Calculated properties

DFT (r2SCAN) predicts that germanium hopping between interstitial positions in zinc-blende GaP (+2 charge state) has an energy barrier for migration in three dimensions of 1.28 eV.
r2SCAN+U predicts that a random alloy of NiW0.25Mo0.75O4 (P2/c) has an E_mix of -0.2 meV per atom, a regular-solution interaction parameter of -0.005 eV per shared site, a spin magnetisation per atom of 0.00 μ_B/atom, a density ρ of 6.26 g/cm³ and a relative volume of mixing ΔV_mix/V_Vegard of -0.1 %.
DFT (r2SCAN) predicts that the (001) surface plane of BaNO3Cl (Pnma, #62) (outermost layer Cl, subsurface Ba, from the bulk band edges) has a conduction band minimum below the vacuum level of 3.42 eV.
r2SCAN+rVV10 predicts that ordered MnSe1.5S0.5 (P-3m1, #164) has an exfoliation energy of 20.2 meV/Å², an exfoliation energy of 72 meV per atom, an ionisation energy of the monolayer of 5.32 eV and a χ (monolayer) of 5.22 eV.
r2SCAN+rVV10 with HSE06 band edges predicts that V_I in C11H10Cu2I2N2S (P-1, #2) (site 2i at 0.4 0.23 0.56, in equilibrium with the phases into which the crystal would decompose) (remark: further charges may be stable) has a formation energy (charge +1, Fermi level at VBM) of 0.15 eV and a formation energy (charge -1, Fermi level at VBM) of 5.49 eV.
r2SCAN with HSE06 band edges predicts that Mn_Ca in cuspidine (Ca4Si2O7F2) (site 4e at 0.03 0.08 0.32) has a transition level ε(+1/+2) measured from the VBM of 1.11 eV, a transition level ε(+1/+2) measured down from the CBM of 5.34 eV, a transition level ε(0/+1) measured from the VBM of 2.42 eV and a transition level ε(0/+1) measured down from the CBM of 4.03 eV.
r2SCAN with HSE06 band edges predicts that Sn on In's site in CuMg2InS4 (I-42m) (in the growth that favours it most) has a formation energy (charge +1, Fermi level at VBM) of -0.76 eV, a formation energy (charge 0, Fermi level at VBM) of 0.89 eV and a formation energy (charge -1, Fermi level at VBM) of 2.94 eV.
r2SCAN with HSE06 band edges gives C_O in HfLi2O3 (C2/c, #15) (site 8f at 0.23 0.42 0.51) (remark: further charges may be stable) an E_ZPL (electron capture, initial charge +4) of 3.19 eV, a Franck-Condon shift dFC for capture of an electron by a center of charge +4 of 1.48 eV, an average phonon energy for electron capture in charge state +4 of 100 meV, a lower limit of the Huang-Rhys parameter for electron capture at q = +4 of 14.8, a classical electron capture barrier ΔEb (initial charge +4) of 0.50 eV and an emission peak energy for radiative electron capture in charge state +4 of 1.72 eV.
hybrid DFT (HSE06) predicts that the S_O–Sc_Hf pair in monoclinic HfO2 (remark: a level of S_O–Sc_Hf may be missing; shallow levels aren't counted) has a q_min (most negative stable charge) of -1 e.
r2SCAN+rVV10 gives the (100) surface plane of Sc2SbTe (P4/mmm, #123) (outermost layer a half layer of ScSb, subsurface ScTe) a tensile surface stress τ averaged over in-plane directions of 0.9 N/m.
r2SCAN with HSE06 band edges gives Li_Ba in ReBa2LiN4 (P2_1/m, #11) (site 2e at 0.69 0.25 0.42, in the growth that favours it most) (remark: further charges may be stable) a formation energy (charge 0, Fermi level at VBM) of 2.73 eV and a formation energy (charge -1, Fermi level at VBM) of 3.33 eV.
hybrid DFT (HSE06) predicts that N_Si in alpha-Si3N4 (site 6c at 0.08 0.51 0) (remark: further charges may be stable) has a transition level ε(−3/−2) measured from the VBM of 4.26 eV and a transition level ε(−3/−2) measured down from the CBM of 1.87 eV.
hybrid DFT (HSE06) predicts that the Be_Si–Sc_Si pair in 4H-SiC (remark: Be_Si–Sc_Si can rearrange into a lower defect; shallow levels aren't counted) has a q_min (most negative stable charge) of -3 e.
DFT (r2SCAN) gives the Ga_In–In_Ga double antisite in ordered In0.5Ga0.5F2 (C2/c, #15) (charge: 0) an antisite pair formation energy (nearby sites) of 0.94 eV.
r2SCAN with HSE06 band edges predicts that C_As in Ga4CdAs4S (R3m, #160) (site 3a at 0 0 0.25, in the growth that favours it most) has a formation energy (charge 0, Fermi level at VBM) of 1.99 eV and a formation energy (charge -1, Fermi level at VBM) of 2.03 eV.
r2SCAN with HSE06 band edges predicts that Co_W in W2Bi2O9 (Pbcn, #60) (remark: further charges may be stable) has a number of singly occupied orbitals in the +2 charge state of 5, a number of singly occupied orbitals in the +1 charge state of 4, a number of singly occupied orbitals in the -2 charge state of 5 and a number of singly occupied orbitals in the -4 charge state of 3.
r2SCAN+rVV10 with HSE06 band edges gives Se_As in MgBa2As2 (Cmc2_1, #36) (site 4a at 0 0.44 0.8, in the growth that favours it most) a formation energy (charge +1, Fermi level at VBM) of -0.47 eV and a formation energy (charge 0, Fermi level at VBM) of 0.97 eV.
hybrid DFT (HSE06) predicts that the Au_Si–Si_i pair in c-Si has an association energy (isolated defects minus complex) for (Au_Si–Si_i)^-1 from Au_Si^-1 + Si_i^0 of 2.87 eV.
DFT (r2SCAN) gives the (110) surface plane of RhCr3N (Pm-3m, #221) (outermost layer a half layer of Cr, subsurface CrRhN) a m_loc of the uppermost Cr sites of 2.80 μ_B.
hybrid DFT (HSE06) gives PtSe2Cl2 (C2/m, #12) a theoretical monolayer band gap of 1.56 eV.
DFT (r2SCAN) gives the (10-10) surface plane of InZrSc (P6_3/mmc, #194) (outermost layer ScIn, subsurface 2 Zr) a γ_surf of 1.50 J/m^2.
r2SCAN with HSE06 band edges gives F_Se in Pd3Nb2Se8 (Pbam, #55) (site 4h at 0.07 0.38 0.5) a number of singly occupied orbitals in the +1 charge state of 0.00, a number of singly occupied orbitals in the 0 charge state of 1 and a number of singly occupied orbitals in the -1 charge state of 0.00.
r2SCAN+rVV10 with HSE06 band edges predicts that N_S in TiBa2S4 (P2_1/m, #11) (site 4f at -0.01 0.01 0.72) has an E_ZPL (electron capture, initial charge 0) of 2.40 eV, a Franck-Condon shift dFC for capture of an electron by a center of charge 0 of 0.74 eV, an average phonon energy for electron capture in charge state 0 of 41 meV, a classical electron capture barrier ΔEb (initial charge 0) of 0.93 eV, an emission peak energy for radiative electron capture in charge state 0 of 1.66 eV and a PL FWHM (300 K, electron capture, initial charge 0) of 0.51 eV.
DFT (r2SCAN) predicts that the (001) surface plane of Cu3AgF9 (P2_1/m, #11) (outermost layer Ag, subsurface 2 F and, on the other side, outermost layer F, subsurface Cu2F) has an average surface formation energy of 0.50 J/m^2 and an isotropic part of the mean tensile surface stress of 0.2 N/m.